Computed values

GGA-PBEsol run on famatinite Ga0.75Al0.25As, under uniaxial strain of +1% in the [100] direction finished: lowest zone-center optical phonon frequency (negative if imaginary) = 75.04 cm⁻¹
PBE+D3(BJ) run on SbNbC2 [R3m, rhombohedral] finished: lowest zone-center optical phonon frequency (negative if imaginary) = 73.51 cm⁻¹
GGA-PBEsol run on BaCaSn2O6 [P4/mmm] finished: lowest zone-center optical phonon frequency (negative if imaginary) = -128.7 cm⁻¹, average electronic part of the relative permittivity = 4.556, direction-averaged n(0) = 2.134, optical anisotropy Δn (n_e − n_o) = -0.003
GGA-PBEsol run on hexagonal lithium iodide, -1.5% biaxial strain parallel to (0001) finished: lowest zone-center optical phonon frequency (negative if imaginary) = 27.19 cm⁻¹, average electronic part of the relative permittivity = 3.315, direction-averaged n(0) = 1.821, optical anisotropy Δn (n_e − n_o) = 0.005; vs measured: unstrained LiI (Fm-3m): refractive index 1.955 (at 589 nm, 298 K); unstrained LiI (phase not stated): electronic permittivity 3.8 (square of refractive index)
MACE-MPA-0 (machine-learned potential) run on NiCd2ZnSe4 [Pm, monoclinic] finished: lowest zone-center optical phonon frequency (negative if imaginary) = 23.83 cm⁻¹
MACE-MPA-0 (machine-learned potential) run on NiGeAs [F-43m, cubic] finished: lowest zone-center optical phonon frequency (negative if imaginary) = 144.9 cm⁻¹
PET-MAD-S 1.6 (machine-learned potential) run on ordered Si0.5Ge0.5 [Pmm2, orthorhombic], -1.5% biaxial strain parallel to (001) finished: lowest zone-center optical phonon frequency (negative if imaginary) = 71.15 cm⁻¹
r2SCAN+D3(BJ) run on trigonal Te [P3121], +3.6% biaxial strain in the (0001) plane finished: lowest zone-center optical phonon frequency (negative if imaginary) = 84.92 cm⁻¹